According to r²SCAN, a neutral Ti vacancy in TiTaGe in P31m (27-atom cell, from the pure elements) has a defect formation enthalpy ΔH_f of 1.32 eV.
At the PBEsol level, a neutral Hf-on-Zr antisite in Hf3ZrNb2N6 in P-6m2 (48-atom cell, from the pure elements) shows a defect formation enthalpy ΔH_f of 0.15 eV.